Simulation summary

CaLaSi₄ [I4̄m2] | DFT (r2SCAN) | electron-phonon resistivity at 300 K: 29 micro-ohm cm
Y₂Ni₃Sn₅ [Cmc2₁] | DFT (r2SCAN) | electron-phonon resistivity at 300 K: 81 micro-ohm cm